Simulation summary

Within DFT (r2SCAN), Cs2Mg2S3O12 [P213, cubic] is found to have an E_f of -2.1 eV/atom.
V2UO8 [C2/m, monoclinic] was studied in hybrid DFT (HSE06), where its calculated direct band gap equals 3.47 eV.
the (103) alpha-ThSi2 surface was studied in DFT-PBE, where its surface energy σ equals 0.9 J/m².
Within VASP (PBEsol), GaAs, doped with 10^19.5 cm⁻³ Be, grown at 950 °C with anion share 0.5 is found to have a log₁₀ of the valence-band hole concentration in cm⁻³ of 19.50, a log10 of the compensating charge density in cm⁻³ of 14.85, a solid solubility as log10(atoms/cm³) of 20.82 and a dopant supersaturation of -0.760 eV.
Within DFT (r2SCAN), MgCu2-type Pt2Ba is found to have a net spin moment of 0.0 μ_B/atom.
SrOHCl [P63mc, hexagonal] was studied in DFT (r2SCAN), where its net spin moment equals 0.0 μ_B/atom.
Within hybrid DFT (HSE06), Li2NaAs [P63/mmc, hexagonal] is found to have a calculated direct band gap of 2.08 eV.
Pt2Cs [Fd-3m, cubic] was studied in DFT-PBE, where its V/N equals 22 Å³/atom.